r²SCAN+rVV10 with HSE06 band edges run on P4/nmm BiOCl(001) on P63/mmc MoSe2(0001) finished: hole barrier from BiOCl into MoSe2 = -2.89 eV, electron barrier from MoSe2 into BiOCl = -0.924 eV
r²SCAN+rVV10 with HSE06 band edges run on tetragonal SnO2(100)/cubic CdTe(110) stack finished: hole barrier from SnO2 into CdTe = -2.52 eV, electron barrier from CdTe into SnO2 = -0.958 eV
r²SCAN+rVV10 with HSE06 band edges run on tetragonal SrS2(112)/cubic Na2Se(110) stack finished: hole barrier from SrS2 into Na2Se = 1.19 eV, electron barrier from Na2Se into SrS2 = 0.622 eV
r²SCAN+rVV10 with HSE06 band edges run on trigonal Pr2O3(0001)/tetragonal CuGaSe2(101) stack (remark: 4f levels left out) finished: hole barrier from Pr2O3 into CuGaSe2 = -1.75 eV, electron barrier from CuGaSe2 into Pr2O3 = 2.08 eV
r²SCAN+rVV10 with HSE06 band edges run on orthorhombic ScAlN2(110) [wurtzite (10-10)]/cubic CaO(100) stack, lattice match 2 finished: hole barrier from ScAlN2 into CaO = 1.48 eV, electron barrier from CaO into ScAlN2 = 0.382 eV
r²SCAN+rVV10 with HSE06 band edges run on Cmc21 Si2N2O(110) on I4/mmm Ba4Sb2O(101) finished: hole barrier from Si2N2O into Ba4Sb2O = -3.01 eV, electron barrier from Ba4Sb2O into Si2N2O = 2.69 eV
r²SCAN+rVV10 with HSE06 band edges run on P-3m1 MgBe2N2(0001) on F-43m InSb(111)A finished: hole barrier from MgBe2N2 into InSb = -2.11 eV, electron barrier from InSb into MgBe2N2 = 3.23 eV
r²SCAN+rVV10 with HSE06 band edges run on P63/mmc K3Sb(10-10) on I-42d CuGaSe2(101) finished: hole barrier from K3Sb into CuGaSe2 = 0.828 eV, electron barrier from CuGaSe2 into K3Sb = 0.332 eV
r²SCAN+rVV10 with HSE06 band edges run on rhombohedral LaAlO3(11-20)/cubic BeSe(110) stack finished: hole barrier from LaAlO3 into BeSe = -3.32 eV, electron barrier from BeSe into LaAlO3 = -1.41 eV
r²SCAN+rVV10 with HSE06 band edges run on tetragonal AgInS2(110)/tetragonal CuGaSe2(110) stack finished: hole barrier from AgInS2 into CuGaSe2 = -0.616 eV, electron barrier from CuGaSe2 into AgInS2 = -0.526 eV
r²SCAN+rVV10 with HSE06 band edges run on Pnma ScAlO3(100) on F-43m CdS(110) finished: hole barrier from ScAlO3 into CdS = -1.90 eV, electron barrier from CdS into ScAlO3 = 2.53 eV
r²SCAN+rVV10 with HSE06 band edges run on cubic Ge(100)/monoclinic SrNb2O6(011) stack, lattice match 2 finished: hole barrier from Ge into SrNb2O6 = 3.45 eV, electron barrier from SrNb2O6 into Ge = -0.388 eV